Simulation summary

According to r2SCAN meta-GGA, orthorhombic YPt2Au3 (Imm2) has a magnetic moment of 0.00 μ_B/atom. According to r2SCAN meta-GGA, PdPt8 (I4/mmm) has an area fraction of {001} facets in the Wulff shape of 0.7 %. At the r2SCAN, harmonic level, α-ThSi2-type LaSi2 (I41/amd) shows a min ω_opt(Γ) (r2SCAN, < 0 if imaginary) of 106 cm-1, a frequency of the top phonon branch at Γ at the r2SCAN level, ignoring LO-TO splitting of 420 cm-1, a min. cell-doubling phonon freq. (r2SCAN, imaginary as negative) of 63 cm-1, a wavenumber of the largest imaginary mode at the r²SCAN level (written as negative, 0 if absent) of 0 cm-1, a highest r2SCAN phonon frequency of 421 cm-1 and an average phonon frequency (r2SCAN) of 203 cm-1. At the r2SCAN+rVV10 level, the (10-12) face of trigonal CaSnTeO6 (P312) (remark: may be polar) shows a surface energy γ of 1.36 J/m^2. At the G0W0 from HSE06 level, tetragonal BeCdGe2As4 (I-42m) (start: HSE06) shows a minimum direct G0W0 band gap (HSE06 starting point) of 0.48 eV and an excess of the smallest direct quasiparticle bandgap over the fundamental one in one-shot GW from HSE06 of 0.11 eV. According to r2SCAN meta-GGA, the (10-10) face of hexagonal Pd2BiTe (P-6m2) has a surface energy γ of 0.62 J/m^2. In experiments on Fe5Si3 (P63/mcm), the density is 6.46 g/cm³ (Mn5Si3 type). At the r2SCAN meta-GGA level, xifengite (Fe5Si3) shows a ρ of 6.61 g/cc, a formation energy with respect to competing phases of 6 meV/atom, a cohesive energy (E_coh) of 4.91 eV atom⁻¹ and a D(E_F) of 0.56 per eV per atom. At the r2SCAN meta-GGA level, orthorhombic MgTe2O5 (Pbcn) shows a ρ of 5.11 g/cc, a formation energy with respect to competing phases of 10 meV/atom and a cohesive energy (E_coh) of 4.16 eV atom⁻¹.